First-principles data

With r2SCAN molecular dynamics, we obtain for a knocked-on antimony atom in antimony tritelluride (tetradymite structure, PKA bonded to 6 Te, 140-atom supercell at 0 K, r2SCAN+rVV10 lattice, recoil along [-1 0.13 0.87 0.07], 18° from the nearest bond direction, impact parameter 0.9 Å with the Te atom 2.8 Å ahead) (remark: not checked against measurements; from the kinematics of one head-on collision with a free atom) a threshold Xe ion energy for any lasting displacement damage of 31.1 eV and a minimum electron kinetic energy to reach the recoil threshold for any residual lattice damage of 912 keV.